Calculated properties

With HSE06, we obtain for Rb2MgSiS4 (I-42m) a calculated band gap Eg of 4.65 eV. Calculations on GePb2Si2C4Sn (P1) (+0.5% uniaxial strain along [001]) with DD-PBE0 yield a calculated band gap Eg of 0.94 eV. Calculations on Cu1 Rh1 Te4 (#10) (P = 8 GPa) with BLYP yield a calculated band gap Eg of 0.00 eV. With HSE06, we obtain for Cd4 S1 Se3 (#31) a calculated band gap Eg of 1.68 eV.